Computed values

| Compound | Symmetry | Functional | Remark | Energy of mixing from SnGeSe3 and SnGeS3 in the P21/c structure [meV/atom] |
|---|---|---|---|---|
| Sn<sub>4</sub>Ge<sub>4</sub>Se<sub>7</sub>S<sub>5</sub> | P1 | HSE06 | doubtful: it includes the strain energy of another functional's geometry | 8.077 |